With DFT-PBEsol, we obtain for ordered Al₀.₂₅Ga₀.₇₅N (P3m1) a lattice constant a of 3.164 Å, a lattice constant c of 10.28 Å, a density of 5.444 g/cm³, a mean distance to the nearest neighbour of 1.924 Å and a mean distance from Al to its 4 nearest neighbours of 1.910 Å.
Calculations on ZrTi2N3 (I4/mmm) with DFT (r2SCAN) yield a lattice constant a of 3.099 Å and a lattice constant c of 13.11 Å.